DFT results

PBE gives ZrPtGe (space group F-43m) an electron band mass of 1.10 mₑ.
PBEsol predicts that Cu4CdMnSi2Se8 (space group Pm) has an electron band mass of 0.08 mₑ.
r2SCAN gives ordered AlAs0.5Sb0.5 (space group P-4m2) (-1% uniaxial strain along [100]) an electron band mass of 0.19 mₑ.
PBE+D3 gives MgCl2 (space group P42/mnm) an electron band mass of 0.36 mₑ.
r2SCAN predicts that Zn3SSe2 (space group Cmc2_1) has an electron band mass of 0.15 mₑ.
PBEsol gives ZnN4H8Br2 (space group C2/m) an electron band mass of 0.57 mₑ.
TPSS gives GeSi6 (space group R3m) (+2% biaxial strain in the (0001) plane) (remark: doubtful: a label or description may not fit the structure that was computed) an electron band mass of 0.29 mₑ.
rev-vdW-DF2 gives Ge2SSe (space group Pmn21) (-1.5% biaxial strain in the (010) plane) an electron band mass of 0.28 mₑ.
PBEsol gives NaK3Te2O6 (space group P-3) (-1.2% biaxial strain in the (0001) plane) an electron band mass of 1.16 mₑ.
LDA predicts that MnCdSe2 (space group Pm) has an electron band mass of 0.15 mₑ.
PBE predicts that tetragonal magnesium orthotitanate (-4.5% biaxial strain in the (001) plane) has an electron band mass of 2.77 mₑ.
LDA gives HgYCsSe3 (space group Cmcm) (+1% biaxial strain in the (001) plane) an electron band mass of 0.20 mₑ.
PBE gives ordered Ge0.7Si0.3 (space group R3m) (at 0.5 GPa) (remark: doubtful) an electron band mass of 0.13 mₑ.
PBE gives ZrO2 (space group Pnma) (remark: doubtful) an electron band mass of 1.81 mₑ.
GLLB-SC gives BiAgKCsBr6 (space group F-43m) an electron band mass of 0.29 mₑ.
LDA gives TaBiSr2O6 (space group Pmm2) an electron band mass of 2.22 mₑ.